## Ni₃Pt₂ [C2/m]
DFT (LDA) results
ΔE_f: -0.04 eV per atom

## MnP-type nickel germanide
DFT-PBEsol results
ΔE_f: -0.37 eV per atom

## copper mercury iodide [P4̄2m]
PET-OMat-S (machine-learned potential) results
ΔE_f: -0.34 eV per atom

## zinc orthostannate [Pbam]
DFT-PBEsol results
ΔE_f: -1.55 eV per atom

## PdNiGe2 [P21/m]
BLYP results
remark: doubtful: it includes the strain energy of another functional's geometry
ΔE_f: -0.16 eV per atom

## CoRuGeSi [P2₁]
DFT-PBEsol results
ΔE_f: -0.45 eV per atom

## GeBi₂Te₄ [R3̄m], 2D sheet, number of layers: 1
DFT (LDA) results
ΔE_f: -0.14 eV per atom

## InGa3Al2As4N2 [Cm]
WC results
ΔE_f: -0.37 eV per atom

## Pd2Pt2SiGe3 [I4mm]
PET-OMAD-S (machine-learned potential) results
ΔE_f: -0.47 eV per atom

## AlBPN [I2₁2₁2₁]
r2SCAN+D3(BJ) results
ΔE_f: -0.56 eV per atom

## PdNiPt₂Fe₄B₄ [Amm2]
PET-OMat-S (machine-learned potential) results
ΔE_f: -0.12 eV per atom

## CoRh2O4 [Fd-3m]
DFT-PBEsol results
ΔE_f: -0.74 eV per atom